Zr impurity at the bcc-Mo Σ11(332)[1$\bar{1}$0] STGB, one solute atom per 0.93 nm²
functional: DFT-PBEsol
remark: only its sign in r2SCAN was checked against measurements
Rice-Wang change in the work of separation per solute atom (negative if embrittling) (solute left where the cleavage finds it): -0.09 eV